Calculated properties

| formula | method | remark | calculated insulator band gap [eV] |
|---|---|---|---|
| film of a-Zn0.6B0.4O1.2 on GaN | dielectric-dependent PBE0 | a learned potential made the glass | 5.81 |